Simulation summary

When Sc2BiSe [Pmmn] is calculated with TPSS, the density of states within about 0.2 eV of the Fermi level is 0.486 states/eV per atom. We ran PBEsol on elpasolite Cs2NaBiBr6 and found that its bulk modulus is 17 GPa. We ran HSE06+D3 on InSiTe3 [P-31m] (+1% biaxial strain in the (0001) plane) and found that its volume is 31.8 Å³/atom. We ran WC on Ti6NbAl5 [P2/m] (at 8 GPa) and found that its density of states within about 0.4 eV of the Fermi level is 0.790 states/eV per atom. We ran r2SCAN on CoRh3Bi4P4 [P1] (-3% biaxial strain in the (100) plane) and found that its longest distance from P to its first shell of neighbours is 2.345 Å and its strain normal to the (100) plane is 1.688 %. We ran PBEsol on LuSbO3 [R3m] and found that its energy of formation is -2.42 eV/atom. We ran PBEsol on ordered Hf0.5Zr0.5Fe2 [F-43m] (+2% uniaxial strain along [001]) and found that its density is 9.937 g/cm³, its mean distance to the nearest neighbour is 2.559 Å, its shortest distance from Hf to its first shell of neighbours is 2.845 Å, its longest distance from Hf to its first shell of neighbours is 2.992 Å and its mean transverse strain is -0.676 %. We ran r2SCAN on CdSiN2 [R-3m] (remark: doubtful: the cell is unstable against strain in DFT) and found that its elastic constant C11 is 102.2 GPa, its elastic constant C12 is 52.40 GPa, its elastic constant C13 is 72.92 GPa, its elastic constant C33 is 262.3 GPa and its elastic constant C44 is -25.98 GPa. When In3BNAs3 [R3m] is calculated with r2SCAN, the density of states within about 0.2 eV of the Fermi level is 0.163 states/eV per atom. When CuNbO3 [P2_1/c] (+2% biaxial strain in the (001) plane, other dimensions held) is calculated with r2SCAN, the onset of strong absorption (10 per μm) is 1.533 eV, the reflectance at 589 nm is 33.47 %, the refractive index at 589 nm is 3.017, the extinction coefficient at 589 nm is 1.415, the refractive index at 193 nm is 1.935 and the extinction coefficient at 193 nm is 1.496. We ran r2SCAN on TiMo4 [C2/m] (+3% biaxial strain in the (010) plane, other dimensions held) and found that its mean distance to the nearest neighbour is 2.721 Å, its shortest distance from Ti to its first shell of neighbours is 2.775 Å and its longest distance from Ti to its first shell of neighbours is 2.859 Å. When Cs2FeSe2O6 [R-3m] is calculated with MACE-MPA-0 (machine-learned potential), the lowest optical phonon at the zone centre (negative if imaginary) is 61.68 cm⁻¹.